Simulation summary

Calculations on B20 FeGe (P213) with PBEsol yield an energy of formation of -0.18 eV/atom. With r²SCAN, we obtain for Cu2TiTe3 (C2/m) a width of the hyperbolic range of photon energy of 0.00 eV, a chroma C* of 1, a lightness L* of 70.7, a redness a* of 0.00, a yellowness b* of 1 and a share of sunlight that a flat surface absorbs of 58 %. Calculations on Mg2CdSe3 (Cmc21) (wavelength: 470, thickness: 500, diameter: 20, bias: 1.2, gap: HSE06, bands: semilocal) with HSE06, with r2SCAN's spin-orbit correction yield a calculated band gap in the photodiode of 2.86 eV. Calculations on AlTa3N4 (Pm-3m) with r²SCAN yield a ratio of the second-greatest to the greatest of the three principal plasma energies of 1, a share of sunlight that a flat surface absorbs of 10 %, a transmittance of daylight through a film 10 nm thick of 37 %, a plasmonic quality −ε1/ε2 at 800 nm of 3.88, a reflectance at 800 nm of 93 % and a contrast of the reflectance between polarisations at 800 nm of 0 points. Calculations on ordered Cd0.8Zn0.2O (Cmc21) with HSE06 yield a net moment of 0.00 μB/atom. With r2SCAN+rVV10, we obtain for Ga3SiCN3 (Pm) a density of 5.51 g/cm³, an energy above competing phases of 42 meV/atom and a cohesive energy of 5.15 eV/atom. With r2SCAN+rVV10, we obtain for Ba3Sr3Sb2N2 (P63/mmc) a density of 5.24 g/cm³, an energy above competing phases of 12 meV/atom and a cohesive energy of 3.91 eV/atom. Calculations on NdMoBO6 (P21/c) with r2SCAN+D4 yield a bulk modulus of 97 GPa. With isotropic Eliashberg theory in r2SCAN, we obtain for ZrNbGa (P63/mmc) (spin-orbit: if heavy) a superconducting temperature by isotropic Eliashberg theory of 0.0 K. Calculations on Mg2Cu3Zn (R-3m) with r²SCAN yield a volume of 14.4 Å³/atom. With phonons alone in r2SCAN, at 300 K, we obtain for Zr3GeO (Cmcm) a mean free path of electrons at 300 K in r2SCAN, with any correction for spin-orbit coupling of 6.9 nm and a phonon-limited resistivity at 300 K of 41.74 μΩ cm. With PBEsol, we obtain for PdPt4 (Immm) a bulk modulus of 274 GPa.